First-principles data

wurtzite AlAs (space group P6_3mc, no. 186) / r2SCAN / ρ: 3.70 g/cm^3 / energy relative to competing phases: 6 meV atom⁻¹ / cohesive energy per atom: 3.85 eV/atom [observed: AlAs (F-43m): cohesive energy = 178 kcal/mol, or 3.86 eV per atom (four-coordinate structure); AlAs (phase not stated): density = 3760 kg/m³, or 3.76 g/cm³ (4 K)]
ordered Na2PdTe0.5SeS0.5 (space group Cm, no. 8) / vdW-DF3-opt2 / ρ: 4.56 g/cm^3 / energy relative to competing phases: 40 meV atom⁻¹
InAlO3 (space group R3m, no. 160) / r2SCAN / ρ: 5.80 g/cm^3 / energy relative to competing phases: 45 meV atom⁻¹ / cohesive energy per atom: 5.44 eV/atom
CdMn3In8O16 (space group P-4m2, no. 115) / r2SCAN+U / ρ: 6.42 g/cm^3 / energy relative to competing phases: 1 meV atom⁻¹
BaSb2 (space group I4/mmm, no. 139) / r2SCAN / ρ: 5.54 g/cm^3 / energy relative to competing phases: 136 meV atom⁻¹ / cohesive energy per atom: 3.13 eV/atom / total density of states (TDOS) at EF: 0.28 per eV per atom
LiCuSb (space group F-43m, no. 216) / r2SCAN / ρ: 5.88 g/cm^3 / energy relative to competing phases: -3 meV atom⁻¹ / total density of states (TDOS) at EF: 0.37 per eV per atom
Be3H2F4 (space group C2, no. 5) / r2SCAN+rVV10 / ρ: 2.04 g/cm^3 / energy relative to competing phases: 35 meV atom⁻¹ / cohesive energy per atom: 4.54 eV/atom
Sn4Sb3 (space group R-3m, no. 166) / r2SCAN / ρ: 6.72 g/cm^3 / energy relative to competing phases: 35 meV atom⁻¹ / cohesive energy per atom: 2.91 eV/atom / total density of states (TDOS) at EF: 0.30 per eV per atom